At the HSE06 hybrid DFT level, an O vacancy with added H near the interface of SiO2 on the polar faces of GaN (5.8 Å into the amorphous SiO2 from interface 1, the Ga face, (0001), of GaN against SiO2) (remark: one site in one model; one charge is only metastable; this method missed its lab check) shows a transition level above valence band of GaN (+1/0) of 3.55 eV.